Simulation summary

tetragonal Cu2 Ta3 (I4/mmm, tetragonal) by phonons alone in PBEsol, at 300 K, with spin-orbit coupling => phonon contribution to the electrical resistivity at room temperature, including spin-orbit effects 23.51 μΩ·cm, electron mean free path at room temperature including spin-orbit coupling 5.3 nm
TaPt (Pmma) by phonons alone in PBEsol, at 300 K, with spin-orbit coupling => phonon contribution to the electrical resistivity at room temperature, including spin-orbit effects 21.70 μΩ·cm, electron mean free path at room temperature including spin-orbit coupling 5.1 nm
Sc2HfN3 (P-3m1) by phonons alone in PBEsol, at 300 K, with spin-orbit coupling => phonon contribution to the electrical resistivity at room temperature, including spin-orbit effects 12.19 μΩ·cm, electron mean free path at room temperature including spin-orbit coupling 12.4 nm
rock-salt HfC (Fm-3m) by phonons alone in PBEsol, at 300 K, with spin-orbit coupling => phonon contribution to the electrical resistivity at room temperature, including spin-orbit effects 15.30 μΩ·cm, electron mean free path at room temperature including spin-orbit coupling 24.6 nm